crystal  symmetry  method  K0 [GPa]
Ca2AsCl  P4/mmm  PBEsol  45